formula & symmetry & theory & remark & CBM effective mass [m0] \\
\hline
tetragonal beryllium zinc cadmium telluride (BeZn2CdTe4) & P-42m, tetragonal & GLLB-SC & - & 0.15 \\
rhombohedral Ca2Zn3S4Te & R3m, rhombohedral & r²SCAN & - & 0.24 \\
orthorhombic calcium lead titanium oxide (CaPbTi2O6) & Pmm2, orthorhombic & mBJ & doubtful & 1.20 \\
trigonal MgZn2SeTe2 & P3m1, trigonal & revTPSS & - & 0.12 \\